Calculated properties

| Compound | Symmetry | Case | Theory | Remark | ΔE$_{sub}$ [eV] |
|---|---|---|---|---|---|
| AuAg$_9$InSn | Pm | Mg$_\text{Ag}$ defect (next to 8 Ag, 2 Au and 2 Sn), 1 in 18 | MACE-MPA-0 (machine-learned potential) | doubtful | -0.73 |